Q: What does r²SCAN give for an interstitial nickel atom in zinc-blende GeSi (ordered structure, neutral charge state)?
A: The distance between Ni and its 3 nearest Si neighbours is 2.30 Å and the distance between Ni and its 3 nearest Ge neighbours is 2.43 Å.

Q: What does harmonic transition-state theory on rev-vdW-DF2 give for the surface step NH3(ads) → NH2(ads) + H(ads) on CsCl-structured RuSi(110) with mixed Ru/Si termination (remark: this method missed its lab check on barriers)?
A: The base-10 logarithm of the forward reaction rate constant in s⁻¹ at 200 °C is -1.0, the base-10 logarithm of the forward reaction rate constant in s⁻¹ at 300 °C is 1.3, the base-10 logarithm of the forward reaction rate constant in s⁻¹ at 400 °C is 3.0, the common logarithm of the rate constant of the back reaction in s⁻¹ per site, at 300 °C and unit coverages is 5.1 and the log10 of the reactive sticking coefficient at 300 °C is -6.0.

Q: What does transition-state theory on r2SCAN+rVV10 give for tetrakis(dimethylamido)hafnium adsorbed on a full inhibitor layer of methanesulfonic acid (bound by MeSO3H → CH3SO3* + ½ H2; 5.4 per nm²), less one molecule per cell, on bare Cu(111) (1.48 nm² cell, gas at 10 Pa) (remark: not checked against measurements; the inhibitors move aside, over an unknown barrier; the reference layer relaxed to a lower form; with estimated vibrations)?
A: The log₁₀ of the equilibrium fractional surface coverage of the undissociated molecule at 250 °C, reactions excluded is -7.0.

Task: estimate the HSE06 + transition-state theory with r2SCAN prefactors result for an O vacancy in amorphous Ga-Zn oxide (Ga:Zn = 5:1) (mean over samples) (remark: a learned potential made the glass; not checked against measurements).
Answer: activation energy of the defect diffusion coefficient, charge +2, 100–400 °C 1.62 eV